With HSE06, we obtain for boron at the silicon position complexed with carbon on the silicon site in 4H-silicon carbide (4H polytype, charge 0, spin 1/2, on the quasi-cubic site of Si and the quasi-cubic site of Si, about C1 symmetry, nucleus: Si with 4 C at 1.87 to 1.90 Å, 1.9 Å from the atom with the most spin) (remark: the isotropic part lacks core polarization) an isotropic hyperfine constant a(²⁹Si) of 33.3 MHz and a silicon-29 dipolar hyperfine coupling constant (A∥ − A_iso)/2 of 0.74 MHz.